{"formula": "rhombohedral Li16Nb2N8O", "sg": "#148", "case": "point defect O_i^{0}, relative to the pure elements, supercell of 27 atoms", "xc": "GGA-PBE", "defect formation energy [eV]": -0.50}
{"formula": "monoclinic Zn3Si2GeN6", "sg": "#12", "xc": "DFT-LDA", "orientationally averaged effective hole mass (harmonic average) [m0]": 0.745}
{"formula": "monoclinic Bi4Sb2Te9", "sg": "#8", "case": "isolated sheet, 2 monolayers", "xc": "PBE+D3(BJ)", "energy of cleavage [J m-2]": 0.45}
{"formula": "tetragonal bismuth oxyselenide", "sg": "#139", "case": "point defect V_Se^{0}, supercell of 25 atoms", "xc": "GGA-PBEsol", "computed largest eigenvalue gap in the neighborhood of the Fermi level [eV]": 0.450, "computed energy gap between occupied and unoccupied states [eV]": 0.000}
{"formula": "TiAg", "sg": "P4/nmm", "xc": "DFT-LDA", "remark": "doubtful", "average electron speed at the Fermi level [10⁵ m/s]": 3.746}
{"formula": "trigonal ordered Zr0.5Ti0.5S2", "sg": "#164", "case": "point defect Zr_Ti^{0}, supercell of 24 atoms", "xc": "HSE03", "computed largest eigenvalue gap in the neighborhood of the Fermi level [eV]": 0.853, "computed energy gap between occupied and unoccupied states [eV]": 0.853}
{"formula": "NaNbO3", "sg": "R3c", "case": "(11-20) surface, 10.8 Å film", "xc": "HSE06@PBE", "electron affinity [eV]": 3.20}
{"formula": "TaGe2", "sg": "P6222", "case": "(0001) surface, 4.5 Å film", "xc": "SevenNet-0 (machine-learned potential)", "surface energy per unit area [J m-2]": 1.09}
{"formula": "trigonal ordered WS0.25Se1.75", "sg": "#156", "case": "point defect Bi_Se (site 2 of 7), sublattice concentration 1/21", "xc": "PBE+D3(BJ)", "remark": "doubtful: the moment doesn't fit the electron count, so bands are partly filled on this k-mesh", "computed largest eigenvalue gap in the neighborhood of the Fermi level [eV]": 0.352, "computed energy gap between occupied and unoccupied states [eV]": 0.000}
{"formula": "rhombohedral Ba2PCl", "sg": "#166", "case": "(11-20) facet, d_slab = 6.9 Å", "xc": "GGA-PBE", "computed lowest direct band-gap energy E_dir [eV]": 0.651}
{"formula": "trigonal ordered MoS1.25Se0.25Te0.5", "sg": "#156", "case": "point defect Bi_Mo (site 3 of 4), with 25% bismuth", "xc": "r2SCAN+rVV10", "remark": "doubtful", "total magnetic moment per cell [μB]": 0.000, "largest on-site spin moment [μB]": 0.000}
{"formula": "zinc-blende Si0.5Ge0.5", "case": "(1 1 0) facet, d_slab = 21.8 Å, hydrogen termination", "xc": "PET-OMAD-S (machine-learned potential)", "surface energy referenced to the bulk and molecular H2 [J m-2]": 0.233}